First-principles data

Zr2W3Os (R-3m), (20-25) surface by r²SCAN -> work function φ 3.89 eV
tetragonal Al2Ir4Zr2Ba (P4/nmm, no. 129), (001) facet by r²SCAN -> work function φ 1.97 eV
Zr19C16As4 (C2/m), (100) surface by r²SCAN -> work function φ 3.91 eV
tetragonal V2PaSi2C (I4/mmm, no. 139), (110) facet by r²SCAN -> work function φ 3.44 eV
kappa-phase Mo4Hf9P, (21-30) facet by r²SCAN -> work function φ 3.40 eV
TiCuSi (Pnma), (210) surface by r²SCAN -> work function φ 4.58 eV
D023-Ga3Zr, (112) facet by r²SCAN -> work function φ 4.20 eV
orthorhombic WTi4C4N (Cmcm, no. 63), (101) facet by r²SCAN -> work function φ 3.90 eV